Simulation summary

rhombohedral Al1 As4 In4 Sb1 in R3m, #160
functional: AM05
remark: doubtful: it includes the strain energy of another functional's geometry
energy of formation: -0.19 eV/atom

hexagonal Fe1 Ga2 Si1 in P6$_3$/mmc, #194
functional: PBEsol
energy of formation: -0.17 eV/atom